ε-indium sulphide, substitutional Sb impurity at the S site, on 1 of 24 sublattice sites | DFT (r2SCAN) | total spin moment m_s of the cell 1 Bohr magnetons | maximum local spin moment 0.320 Bohr magnetons
CsNiC3N3S3 (space group P21/c), neutral C vacancy (site 3 of 3), 44-atom cell | BEEF-vdW (remark: doubtful: the moment doesn't fit the electron count, so bands are partly filled on this k-mesh) | total spin moment m_s of the cell 7.862 Bohr magnetons | maximum local spin moment 1.471 Bohr magnetons
strontium antimonide Sr2Sb (space group I4/mmm, no. 139), substitutional Sn impurity at the Sb site, on 1 of 10 sublattice sites | DFT (r2SCAN) | total spin moment m_s of the cell 1 Bohr magnetons | maximum local spin moment 0.072 Bohr magnetons
BaTb2PdO5 (space group P4/mbm), neutral Pd-on-Ba antisite, 36-atom cell | DFT-PBEsol | total spin moment m_s of the cell 50 Bohr magnetons | maximum local spin moment 5.914 Bohr magnetons
RaSb2O6 (space group P-31m), Sn substituting for Sb, 1 in 12 | DFT (r2SCAN) | total spin moment m_s of the cell 1 Bohr magnetons | maximum local spin moment 0.117 Bohr magnetons
MgSnSi2O7 (space group C2), Ga substituting for Si, 1 in 6 | vdW-DF2 | total spin moment m_s of the cell 1 Bohr magnetons | maximum local spin moment 0.173 Bohr magnetons
ScInAl2N4 (space group P3m1), neutral Al vacancy (site 1 of 4), 48-atom cell | MN15 | total spin moment m_s of the cell 3 Bohr magnetons | maximum local spin moment 0.568 Bohr magnetons
double perovskite La2CoPtO6, substitutional Bi impurity at the Co site, on 1 of 4 sublattice sites | DFT (r2SCAN) | total spin moment m_s of the cell 8 Bohr magnetons | maximum local spin moment 2.561 Bohr magnetons
Hf2SnS2Se4 (space group P3m1), P substituting for Se (site 2 of 4), 1 in 16 | optB88-vdW (remark: doubtful) | total spin moment m_s of the cell 0.011 Bohr magnetons | maximum local spin moment 0.001 Bohr magnetons
Mg2Si (space group Fm-3m), W substituting for Mg, 1 in 32 | DFT-PBEsol (remark: doubtful) | total spin moment m_s of the cell 0.224 Bohr magnetons | maximum local spin moment 0.075 Bohr magnetons
InSbO3 (space group R3m, no. 160), substitutional Pb impurity at the Sb site, on 1 of 7 sublattice sites | DFT (r2SCAN) | total spin moment m_s of the cell 1 Bohr magnetons | maximum local spin moment 0.140 Bohr magnetons
GeSi5 (space group Cc), neutral Si vacancy (site 2 of 5), 72-atom cell | DFT (LDA) (remark: doubtful) | total spin moment m_s of the cell 0.500 Bohr magnetons | maximum local spin moment 0.069 Bohr magnetons
sodium technetium oxide Na4TcO5 (space group I4, no. 79), substitutional Mn impurity at the Na site, on 1 of 12 sublattice sites | hybrid DFT (HSE06) | total spin moment m_s of the cell 1 Bohr magnetons | maximum local spin moment 3.443 Bohr magnetons
Ca2VO3 (space group C2/m), neutral O vacancy (next to 3 Ca and 3 V), 48-atom cell | DFT-PBEsol | total spin moment m_s of the cell 0.000 Bohr magnetons | maximum local spin moment 2.063 Bohr magnetons
CuF3 (space group P6322), neutral Cu vacancy, 24-atom cell | MVS (remark: doubtful: the cells may be in different spin or electronic states, so their differences needn't come from the stated change) | total spin moment m_s of the cell 0.433 Bohr magnetons
HgZn6S5Se2 (space group Cm, no. 8), substitutional As impurity at the S site (site 1 of 5), on 1 of 15 sublattice sites | r2SCAN+D4 (remark: doubtful) | total spin moment m_s of the cell 0.250 Bohr magnetons | maximum local spin moment 0.080 Bohr magnetons
delafossite silver indium oxide, substitutional W impurity at the Ag site, on 1 of 7 sublattice sites | DFT-PBEsol (remark: doubtful: the moment doesn't fit the electron count, so bands are partly filled on this k-mesh) | total spin moment m_s of the cell 1.663 Bohr magnetons | maximum local spin moment 0.564 Bohr magnetons
pseudowollastonite-type strontium metasilicate, substitutional Au impurity at the Si site (site 2 of 2), on 1 of 6 sublattice sites | DFT-PBEsol | total spin moment m_s of the cell 1 Bohr magnetons | maximum local spin moment 0.302 Bohr magnetons
Li2HgBr4 (space group P-42m), Sb substituting for Hg, 1 in 4 | DFT (r2SCAN) | total spin moment m_s of the cell 1 Bohr magnetons | maximum local spin moment 0.447 Bohr magnetons
barium ruthenium nickel oxide Ba3Ru2NiO9 (space group P-3m1, no. 164), substitutional Re impurity at the Ru site, on 1 of 4 sublattice sites | r2SCAN-L (remark: not the ground state) | total spin moment m_s of the cell 11 Bohr magnetons | maximum local spin moment 1.801 Bohr magnetons
ordered Ba0.8Sr0.2O (space group I4/m, no. 87), substitutional As impurity at the O site (next to 4 Ba and 2 Sr), on 1 of 20 sublattice sites | DFT-PBEsol | total spin moment m_s of the cell 0.995 Bohr magnetons | maximum local spin moment 0.306 Bohr magnetons
HgZnO2 (space group I-42d), Ag substituting for Hg, 1 in 8 | vdW-DF-C09 (remark: doubtful) | total spin moment m_s of the cell 0.000 Bohr magnetons | maximum local spin moment 0.000 Bohr magnetons
Sr2CuB2O6 (space group P21/c), neutral O vacancy (site 2 of 3), 44-atom cell | DFT-PBEsol | total spin moment m_s of the cell 2 Bohr magnetons | maximum local spin moment 0.571 Bohr magnetons
theta-aluminium oxide, substitutional As impurity at the O site (site 1 of 3), on 1 of 36 sublattice sites | BLYP | total spin moment m_s of the cell 1 Bohr magnetons | maximum local spin moment 0.249 Bohr magnetons